DFT results

We ran DFT (LDA) on rock salt argentous fluoride (Fm-3m) (+0.5% equibiaxial strain in (110)) (remark: doubtful) and found that its near-Fermi-level density of states (DOS, window half-width ≈ 0.2 eV) is 0.268 states/eV per atom. We ran DFT-PBEsol on CoIrMo2 (P3m1) (+1% equibiaxial strain in (0001)) and found that its near-Fermi-level density of states (DOS, window half-width ≈ 0.2 eV) is 1.002 states/eV per atom, its Fermi velocity averaged over the Fermi surface is 3.385 10⁵ m/s, its near-E_F spin polarization is -18.74 %, its largest local spin magnetic moment μ_spin is 0.728 Bohr magnetons, its energy relative to the unstrained structure is 4.552 meV atom⁻¹ and its mean in-plane stress σ_∥ (positive = tensile) is 5.321 GPa. When Re2SSeTe2 (P3m1) is calculated with rev-vdW-DF2, the near-Fermi-level density of states (DOS, window half-width ≈ 0.2 eV) is 0.922 states/eV per atom. We ran optB88-vdW on NbW (Cmmm) (at 12 GPa) (remark: doubtful: the k-mesh, or the interpolation on it, may be too coarse) and found that its near-Fermi-level density of states (DOS, window half-width ≈ 0.2 eV) is 0.569 states/eV per atom. When W2HfN3 (P-3m1) is calculated with DFT-PBE, the near-Fermi-level density of states (DOS, window half-width ≈ 0.2 eV) is 0.417 states/eV per atom. We ran DFT-PBE on NiHfSi2 (Pmma) and found that its near-Fermi-level density of states (DOS, window half-width ≈ 0.2 eV) is 0.433 states/eV per atom. When fcc La (Fm-3m) is calculated with DFT-PBEsol (remark: doubtful), the near-Fermi-level density of states (DOS, window half-width ≈ 0.2 eV) is 1.762 states/eV per atom. We ran DFT-PBE on K2NiF4-type NiLa2O4 and found that its near-Fermi-level density of states (DOS, window half-width ≈ 0.2 eV) is 0.408 states/eV per atom, its near-E_F spin polarization is -64.38 % and its largest local spin magnetic moment μ_spin is 0.624 Bohr magnetons. Experimentally, NiLa2O4 (phase not stated) has an ordered moment of 1.68 μB (for Ni, neutron diffraction). We ran DFT-PBE on Ni2CoFe2Mn (P2/m) (remark: doubtful) and found that its near-Fermi-level density of states (DOS, window half-width ≈ 0.2 eV) is 0.702 states/eV per atom. When indium metal (I-43d) (-3% (001) biaxial strain, out-of-plane dimension fixed) is calculated with r2SCAN+D3(BJ) (remark: doubtful: the k-mesh, or the interpolation on it, may be too coarse), the near-Fermi-level density of states (DOS, window half-width ≈ 0.2 eV) is 0.435 states/eV per atom. We ran DFT-PBEsol on Pt3LaB (P6/mmm) and found that its near-Fermi-level density of states (DOS, window half-width ≈ 0.2 eV) is 0.488 states/eV per atom. We ran DFT-PBEsol on Nb2AsP (Imm2) (-0.75% equibiaxial strain in (001)) and found that its near-Fermi-level density of states (DOS, window half-width ≈ 0.2 eV) is 0.173 states/eV per atom, its energy relative to the unstrained structure is 2.054 meV atom⁻¹ and its mean in-plane stress σ_∥ (positive = tensile) is -2.613 GPa. When MgCu4Sn (F-43m) (+1.5% uniaxial strain along [110], other dimensions held) is calculated with BLYP (remark: doubtful), the near-Fermi-level density of states (DOS, window half-width ≈ 0.2 eV) is 0.146 states/eV per atom. When a two-dimensional crystal of NbW2S5Se is calculated with DFT-PBEsol, the near-Fermi-level density of states (DOS, window half-width ≈ 0.2 eV) is 0.338 states/eV per atom. When zirconium(III) chloride (P6_3/mcm) is calculated with PBE+D3(BJ) (remark: doubtful: the average over energy may be far from the value at the Fermi level itself, and can even change the other way), the near-Fermi-level density of states (DOS, window half-width ≈ 0.2 eV) is 0.385 states/eV per atom. We ran revPBE on Ti2HfSi3 (Cmmm) and found that its near-Fermi-level density of states (DOS, window half-width ≈ 0.2 eV) is 0.523 states/eV per atom.